Ti3Hf2C2N3 (I4/mmm), +2.4% biaxial strain in the (001) plane, other dimensions held
functional: GGA-PBE
computed E$_{gap}$: 0.00 eV